Simulation summary

formula, case, functional, remark, result
interstitial O near the SiO2/Si(110) interface, "3.2 Å into the amorphous SiO2 from interface 1, bonded to 2 Si at charge 0, bonded to 1 H + 1 Si at charge -2, Fermi level at the VBM of Si, against O2 molecules", r2SCAN, one site in one model; its rebonding leaves an atom further out short of a bond; not checked against measurements, formation energy (q = -1) -0.94 eV
interstitial chlorine in amorphous gallium zinc oxide (Ga:Zn = 1:1), "where the charge -1 state is a chloride ion with Cl bound to one Zn at 2.34 Å and another at 2.34 Å, Fermi energy at the conduction band edge, relative to half a Cl2 molecule", DD-PBE0, a learned potential made the glass; not checked against measurements; one site in one model, "defect formation energy, q = -1 -1.74 eV"
adsorbed CHC(O)CO on Ir(100), -, optB88-vdW//rev-vdW-DF2, the same calculation in rev-vdW-DF2 missed its lab check, "formation energy referenced to gas-phase CH4, H2O and H2 3.85 eV"
an interstitial O2 molecule in amorphous In-Ga-Zn oxide (In:Ga:Zn = 5:1:6), "at a site beside a void where it rests at charge 0 as a triplet O2 molecule, with O bonded to no metal, and O bonded to Zn at 2.32 Å, Fermi level at the conduction band minimum, against O2 gas", r2SCAN, "a learned potential made the glass; not checked against measurements, and a related check on crystals missed; without dispersion; one site in one model; includes a lasting rearrangement of the glass", "defect formation energy, q = -2 0.04 eV"
interstitial O in amorphous In-Ga-Zn oxide (In:Ga:Zn = 4:2:3), "at a site where it rests at charge 0 as a peroxide ion, with O bonded to Zn at 1.91 Å, In at 2.18 Å, and O bonded to In at 2.22 Å, In at 2.28 Å, In at 2.31 Å, Fermi level at the conduction band minimum, against ½O2", HISS, "a learned potential made the glass; not checked against measurements, and a related check on crystals missed; a single hole may be bound too weakly; one site in one model; a lower form of another sort isn't counted", "defect formation energy, q = -1 -0.19 eV"
interstitial fluorine in amorphous indium zinc oxide (In:Zn = 1:5), "site where it relaxes to a fluoride ion in the -1 charge state, d(F–Zn) = 2.12, 2.15, 2.19 Å, EF = EC, μ_F = ½E(F2)", HSE06 (relaxed in HSE06), a learned potential made the glass; not checked against measurements; one site in one model, "defect formation energy, q = -1 -3.02 eV"
interstitial F in amorphous In-Ga-Zn oxide (In:Ga:Zn = 5:1:3), "at a site where it rests at charge -1 as a fluoride ion, with F bonded to Ga at 2.10 Å, In at 2.33 Å, Zn at 2.35 Å, In at 2.48 Å, Fermi level at the conduction band minimum, against ½F2", HSE06 (relaxed in HSE06), a learned potential made the glass; not checked against measurements; one site in one model, "defect formation energy, q = -1 -3.20 eV"
atomic N adsorbed on Rh(111) precovered with 1.9 (MeCp) per nm², 1.57 nm² cell, RPBE//rev-vdW-DF2, the same calculation in rev-vdW-DF2 missed its lab check on clean surfaces, ΔEf [NH3(g)/H2(g) reference] 0.79 eV
"SiHI2 adsorbed on Si-terminated RhSi(011) (MnP type, axes b < a < c) carrying 10.1 preadsorbed F per nm²", cell cross-section 1.58 nm^2, r²SCAN+rVV10//rev-vdW-DF2, the same calculation in rev-vdW-DF2 missed its lab check on clean surfaces; the surface itself rearranges; the layer rearranges into a lower form than its reference; the layer has a lower arrangement that the search missed; may include a further rebuilding of the surface, "formation energy referenced to gas-phase HI, SiH4 and H2 -3.79 eV"
Mo(CH3NCH2)(N(CH3)2)3 adsorbed on Mo/Si-terminated tetragonal MoSi2(110), -, rev-vdW-DF2, this method missed its lab check, "formation energy taking Mo(s), CH4(g), NH3(g) and H2(g) as the reference states 5.26 eV"
interstitial H near the a-ZrO2/a-Al2O3 interface, "distance to interface 2 = 4.7 Å, in a-Al2O3, CN(O) = 1 at q = +1, CN(Al) = 2 at q = -1, EF - E_VBM(a-ZrO2) = 0, μ referenced to H2 molecules", HISS, one site in one model; not checked against measurements, formation energy (q = 0) 2.52 eV; formation energy (q = -1) 5.28 eV
interstitial sodium near the interface of SiO2 on Si3N4, "4.4 Å into the amorphous Si3N4 from interface 2, bonded to 4 N at charge +1, bonded to 4 N at charge -1, Fermi level at the VBM of amorphous Si3N4, against bcc Na", HSE06, one site in one model; a hybrid's energy for a metal is a doubtful reference; not checked against measurements, formation energy (q = +1) -2.72 eV; formation energy (q = 0) 0.14 eV; formation energy (q = -1) 1.77 eV
near-interface In_Si in an a-SiO2/a-InGaZnO4 stack, "0.3 Å into the amorphous SiO2 from interface 2, at a site bonded to 4 O, Fermi level at the VBM of amorphous InGaZnO4, against tetragonal In and Si", r2SCAN, one site in one model; not checked against measurements, formation energy (q = 0) 6.10 eV; formation energy (q = -1) 6.20 eV
Cu(CF3C(O)CC(CF3)O)(cod) adsorbed on Al/Cu-terminated θ-CuAl2(101), "cod: 1,5-cyclooctadiene", r²SCAN+rVV10//rev-vdW-DF2, "the same calculation in rev-vdW-DF2 missed its lab check; some starts fell apart, so it may be short-lived", "E_form (ref. Cu(s), CH4(g), H2O(g), HF(g), H2(g)) 18.13 eV"
interstitial H near the interface of amorphous La2O3 on amorphous HfO2, "0.7 Å into the amorphous La2O3 from interface 1, bonded to 1 O at charge +1, bonded to 1 Hf + 2 La at charge -1, Fermi level at the VBM of amorphous La2O3, against H2 molecules", r2SCAN, one site in one model; not checked against measurements, formation energy (q = 0) 2.15 eV
interstitial H near the interface of HfO2 on Ga-terminated GaAs(001), "2.5 Å into the GaAs from interface 2, the lower cation-terminated (001) face of GaAs against HfO2, bonded to 1 As at charge +1, bonded to 1 Ga at charge -1, Fermi level at the VBM of GaAs, against H2 molecules", HSE06, one site in one model; its depth differs with its charge; not checked against measurements, formation energy (q = -1) 2.33 eV
CH2OH adsorbed on Mo(321) precovered with 1.2 PhEt per nm², "1.67 nm² cell, PhEt: ethylbenzene", rev-vdW-DF2, this method missed its lab check on clean surfaces, "formation energy referenced to gas-phase CH4, H2O and H2 0.37 eV"
an As vacancy near the interface of pseudomorphic In0.5Ga0.5P on GaAs(001), "2.1 Å into the GaAs from interface 1, at a site bonded to 4 Ga, Fermi level at the VBM of GaAs, against grey As", r2SCAN, one site in one model; includes a wider rearrangement of the stack; not checked against measurements, formation energy (q = -2) 5.10 eV
near-interface W_In in an a-HfO2/a-In3GaZn2O8 stack, "0.7 Å into the amorphous In3GaZn2O8 from interface 2, at a site bonded to 6 O, Fermi level at the VBM of amorphous In3GaZn2O8, against bcc W and tetragonal In", HSE06, one site in one model; includes a wider rearrangement of the stack; not converged with the cell's size; a hybrid's energy for a metal is a doubtful reference; not checked against measurements, formation energy (q = +3) -8.87 eV
interstitial hydrogen in amorphous indium gallium zinc oxide (In:Ga:Zn = 2:1:2), "site-averaged, EF at the CBM, relative to ½H2", HISS, a learned potential made the glass; not checked against measurements, "defect formation energy, q = +1 -0.67 eV"
Ir adatom on Si-terminated IrSi(011) (axes b < a < c) at an Si precoverage of 15.3 nm⁻², cell cross-section 1.57 nm^2, optB88-vdW//rev-vdW-DF2, the same calculation in rev-vdW-DF2 missed its lab check on clean surfaces; the surface itself rearranges; an adsorbed state may be short-lived; the layer is metastable, formation energy with solid elemental Ir as reference -1.09 eV; change in E_ads with respect to the pristine surface (positive = less strongly bound) -2.19 eV
cyclo-CCCH2CHCCHCH2CH adsorbed on Pt(111), -, r²SCAN+rVV10//rev-vdW-DF2, the same calculation in rev-vdW-DF2 missed its lab check, ΔEf [CH4(g)/H2(g) reference] 8.52 eV
"H on NbSi2(10-12), Si-terminated and precovered with 13.7 Si adatoms/nm²", cell cross-section 1.53 nm^2, r²SCAN+rVV10//rev-vdW-DF2, the same calculation in rev-vdW-DF2 missed its lab check on clean surfaces; the layer has a lower arrangement that the search missed, formation energy relative to H2(g) -0.55 eV; change in E_ads with respect to the pristine surface (positive = less strongly bound) -0.01 eV
SiHCl2 adsorbed on Si-terminated CoSi2(111) precovered with 2.7 Me-amd per nm², "1.49 nm² cell, Me-amd: N,N'-dimethylacetamidinate", RPBE//rev-vdW-DF2, the same calculation in rev-vdW-DF2 missed its lab check on clean surfaces; the layer has a lower arrangement that the search missed, "formation energy referenced to gas-phase HCl, SiH4 and H2 -1.18 eV"